Calculated properties

compound	symmetry	case	theory	remark	ΔE<sub>f</sub> [eV]
La<sub>3</sub>AgSiS<sub>7</sub>	No. 173	neutral argon interstitial (Ar<sub>i</sub>), supercell size: 24 atoms, reference: pure elements	vdW-DF-cx	doubtful: it includes the strain energy of another functional's geometry	2.6
TaC	P63mc	neutral Ta vacancy (site 1 of 3), 36-atom cell, Ta-rich	DFT-PBEsol	-	4.5
Ni-Al compound NiAl<sub>7</sub>	No. 12	neutral nitrogen interstitial (N<sub>i</sub>), supercell size: 32 atoms, reference: pure elements	DFT (LDA)	doubtful: it includes the strain energy of another functional's geometry	-0.9
WSSe	-	neutral tungsten-on-sulfur antisite defect (W<sub>S</sub>) in a sheet, supercell size: 36 atoms, reference: pure elements	DFT-PBE	doubtful: it includes the strain energy of another functional's geometry	6.7
Ba<sub>3</sub>N (barium nitride)	No. 162	neutral boron interstitial (B<sub>i</sub>), supercell size: 24 atoms, chemical potential limit: Ba-rich	DFT-r2SCAN	-	0.4
YSc3AlN5	R3m	neutral N vacancy (site 5 of 5), 30-atom cell, from the pure elements	SevenNet-l3i5 (machine-learned potential)	-	3.3
cassiterite (SnO<sub>2</sub>)	-	neutral tin vacancy (V<sub>Sn</sub>), supercell size: 24 atoms, chemical potential limit: O-rich	DFT (LDA)	-	6.8
YAl<sub>2</sub>Ge<sub>2</sub> (yttrium aluminum germanide)	No. 164	neutral aluminum-on-yttrium antisite defect (Al<sub>Y</sub>), supercell size: 30 atoms, reference: pure elements	DFT (LDA)	doubtful: it includes the strain energy of another functional's geometry	3.1
NaLiAsPN4	I-4	neutral Li vacancy, 32-atom cell, from the pure elements	DFT-PBEsol	-	4.1
SiGe5N8	Pm	neutral N vacancy (site 3 of 8), 28-atom cell, from the pure elements	DFT-r2SCAN	doubtful: it includes the strain energy of another functional's geometry	2.9
ordered W<sub>0.5</sub>Mo<sub>0.5</sub>SeTe	No. 187	neutral tungsten vacancy (V<sub>W</sub>), supercell size: 24 atoms, reference: pure elements	rev-vdW-DF2	doubtful	2.1
NbMoSe<sub>4</sub> (niobium molybdenum selenide)	No. 187	neutral molybdenum-on-niobium antisite defect (Mo<sub>Nb</sub>), supercell size: 24 atoms, reference: pure elements	rev-vdW-DF2	-	0.5
AlSb (aluminum antimonide)	No. 119	neutral antimony vacancy (V<sub>Sb</sub>), (001) biaxial strain ε = +1.6%, 54-atom cell, Al-rich limit	WC	doubtful: it includes the strain energy of another functional's geometry	3.2
Cd<sub>5</sub>HgTe<sub>6</sub> (cadmium mercury telluride)	No. 156	neutral tellurium-on-cadmium antisite defect (Te<sub>Cd</sub>) (site 5 of 5), supercell size: 36 atoms, reference: pure elements	PET-MAD-S 1.6+D3(BJ) (machine-learned potential)	-	2.6
Cd<sub>3</sub>S<sub>2</sub>Se	No. 156	neutral cadmium-on-selenium antisite defect (Cd<sub>Se</sub>), supercell size: 24 atoms, reference: pure elements	SevenNet-l3i5+D3(BJ) (machine-learned potential)	-	2.9
BP	-	neutral boron-on-phosphorus antisite defect (B<sub>P</sub>) in a sheet, supercell size: 32 atoms, chemical potential limit: P-rich	DFT (LDA)	doubtful: it includes the strain energy of another functional's geometry	2.2